Calculated properties

With r²SCAN, we obtain for a neutral In vacancy in In2AsP (P-4m2) (32-atom cell) (remark: doubtful: the moment doesn't fit the electron count, so bands are partly filled on this k-mesh) a net spin magnetization integrated over the cell of 1.846 μ_B and a largest atomic spin magnetic moment of 0.164 μ_B.
Calculations on sphalerite zinc telluride with r²SCAN yield an average ε_∞ of 7.850. When it is measured, the electronic permittivity is 7.3 (optical dielectric constant).
With PET-OMat-S (machine-learned potential), we obtain for the (10-10) surface of MoN (P63/mmc) (9.9 Å film) an E_surf of 1.64 J m⁻².
With GGA-PBEsol, we obtain for aluminum on the silicon site in beta-silicon nitride (5.56% Al doping) a lattice constant a of 7.658 Å, a c-axis length of 2.919 Å, a mean dopant-site bond length (CN = 4) of 1.836 Å and a volume change per atom of 1.066 %.
Calculations on a (100) film of NaAlSi (about 8 Å thick, with Tl for the outermost Al) with rev-vdW-DF2 yield a DOS near E_F (about ±0.2 eV) of 0.400 states/eV per atom.
Calculations on a neutral oxygen interstitial defect in In₂GaAlP₄ (P4̄2m, #111) (periodic cell with 32 atoms) with GGA-PBE yield a largest displacement magnitude among host-lattice atoms of 0.517 Å.
Calculations on a neutral S vacancy (site 2 of 4) in NbSSe (P3m1) (36-atom cell, from the pure elements) with PBE+D3(BJ) yield a formation energy of 3.06 eV.
With GGA-PBE, we obtain for the (110) surface of LiMg2Ag (Fm-3m) (9.4 Å film) a DOS near E_F (about ±0.2 eV) of 0.438 states/eV per atom.
Calculations on iron on the tantalum site in TaMoS₂Se₂ (P6̄m2, #187) (on 1 of 4 sublattice sites) with rev-vdW-DF2 yield a DOS near E_F (about ±0.4 eV) of 0.282 states/eV per atom.
With SevenNet-0 (machine-learned potential), we obtain for Sc₃Al₂N₅ (I4/mmm, #139) a mean atomic volume of 10.4 Å³ per atom.
With GGA-PBEsol, we obtain for a niobium pentoxide(010) slab (Pmmn, #59) (19.3 Å thick) an E_surf of 0.72 J m⁻².
With PBE0@PBE, we obtain for a (001)-oriented film of aluminum nitride (slab thickness of about 10 Å) a valence band maximum below the vacuum level of 5.99 eV.